Simulation summary

Compound  Theory  Remark  Result
Fm-3m Au(110) on C2/m Sc2Si2O7(010)  r²SCAN+rVV10  this method failed a lab check: work of separation  W_sep 0.861 J/m²
P6/mmm YSi2(10-10) on Fm-3m NdN(100)  r²SCAN+rVV10  this method failed a lab check: work of separation  W_sep 1.50 J/m²
In4Sn3O12(01-1)/B6P(10-11) interface  r²SCAN+rVV10 with HSE06 band edges  -  E_v(In4Sn3O12) - E_v(B6P) -1.82 eV; E_c(In4Sn3O12) - E_c(B6P) -2.24 eV
P21/c ZrO2(111) on I4/mmm Rb2HgO2(001)  r²SCAN+rVV10 with HSE06 band edges  -  E_v(ZrO2) - E_v(Rb2HgO2) -3.67 eV; E_c(ZrO2) - E_c(Rb2HgO2) -1.86 eV
SnO on BiITe  r²SCAN+rVV10  -  adhesion energy 10.7 meV/Å^2; interfacial distance 3.89 angstrom; interfacial dipole step ΔV -0.0434 eV
HgCdTe2(100) [zincblende (110)]/tetragonal HfO2(101) interface  r²SCAN+rVV10 with HSE06 band edges  -  E_v(HgCdTe2) - E_v(HfO2) 3.15 eV; E_c(HgCdTe2) - E_c(HfO2) -2.73 eV
Au3Ba on amorphous ZrO2  r2SCAN  a learned potential made the glass; this method failed a lab check: effective work function on HfO₂  Φ_m,eff 3.61 eV
a-Al0.7Mg0.3O0.98N0.25 on a GaN substrate  r²SCAN with hybrid band edges  a learned potential made the glass  E_v(GaN) - E_v(Al0.7Mg0.3O0.98N0.25) 0.807 eV
PdCu3(100)/PbS(100) junction  r²SCAN+rVV10  -  minimum distance across the interface d_min 2.45 angstrom; interface dipole barrier 1.02 eV
1L-AlOCl/1L-HfS3  r²SCAN+rVV10  -  adhesion energy 12.9 meV/Å^2; interfacial distance 3.37 angstrom; interfacial dipole step ΔV -0.0470 eV
HgI2(001)/hexagonal MoTe2(0001) interface  r²SCAN+rVV10 with HSE06 band edges  -  E_v(HgI2) - E_v(MoTe2) -1.06 eV; E_c(HgI2) - E_c(MoTe2) -0.496 eV
ZrS3(001)/CaCd2P2(0001) junction  r²SCAN+rVV10  -  W_sep 0.432 J/m²; minimum distance across the interface d_min 2.88 angstrom; interface dipole barrier 0.449 eV
1L-Mo0.75W0.25Se2/1L-MoS2  r²SCAN+rVV10 with HSE06 band edges  this method failed a lab check: barrier for holes  E_v(MoS2) - E_v(Mo0.75W0.25Se2) -0.687 eV
Fm-3m Au(111) on I4/m Ba2CaWO6(101), fit 3  r²SCAN+rVV10  -  minimum distance across the interface d_min 3.00 angstrom; interface dipole barrier 1.72 eV
Fm-3m Al(100) on Pnma FeB(210)  r²SCAN+rVV10  -  W_sep 2.98 J/m²; minimum distance across the interface d_min 2.13 angstrom; ΔΦ (Al relative to FeB) -0.730 eV
Ba5Sb4(100) contacted by TiAlN2(001) [rock salt (100)]  r²SCAN+rVV10 with HSE06 band edges  this method failed a lab check: a barrier's change between two metals on one substrate  Schottky barrier height for electrons 0.228 eV; Schottky barrier height for holes 0.486 eV
a-Al0.8Zr0.2O1.37N0.15 on a 4H-SiC substrate  dielectric-dependent PBE0  a learned potential made the glass  theoretical electronic band gap of the insulating layer 6.15 eV
SrTe(100)/Ag2O(100) junction, coincidence cell 2  r²SCAN+rVV10  -  minimum distance across the interface d_min 2.32 angstrom; interface dipole barrier -1.23 eV
BeO(11-20)/CaAgAs(10-10) junction  r²SCAN+rVV10  -  W_sep 0.563 J/m²; minimum distance across the interface d_min 2.38 angstrom; interface dipole barrier -0.211 eV
Gd2O3(110) contacted by YH2(110)  r²SCAN+rVV10 with HSE06 band edges  this method failed a lab check: a barrier's change between two metals on one substrate; 4f levels left out  Schottky barrier height for electrons 0.932 eV; Schottky barrier height for holes 4.46 eV
1L-MgI2/1L-MoSTe  r²SCAN+rVV10  -  adhesion energy 12.4 meV/Å^2; interfacial distance 3.96 angstrom; interfacial dipole step ΔV -0.0670 eV
Ir(001) on Bi2O3(−101) (bismite structure)  r²SCAN+rVV10 with HSE06 band edges  -  Schottky barrier height for electrons 1.80 eV
Ti on ZnTe(110)  r2SCAN  -  specific interface energy γ_i -0.00463 J/m²
CdAs2O6(10-11)/CuInSe2(110) junction  r²SCAN+rVV10  -  W_sep 0.468 J/m²; minimum distance across the interface d_min 2.11 angstrom; interface dipole barrier 0.683 eV